Simulation summary

Ga at an W site in a-W39Si23N38, sample mean, one value per site | PBEsol on r2SCAN geometries (remark: not checked against measurements; a learned potential made the glass; some hops don't start from their lowest state; sites were chosen for an easy hop of the host's atom) | solute–vacancy binding energy for an adjacent W vacancy (positive = attraction) 0.22 eV
W-site V in amorphous W39Si23N38, sample mean, one value per site | PBEsol on r2SCAN geometries (remark: not checked against measurements; a learned potential made the glass; sites were chosen for an easy hop of the host's atom) | solute–vacancy binding energy for an adjacent W vacancy (positive = attraction) -0.21 eV | ΔE‡ for the hop into a neighboring W vacancy 1.02 eV | vacancy-mechanism activation energy referenced to W self-diffusion, ΔE_m − E_b with E_b positive for attraction -0.20 eV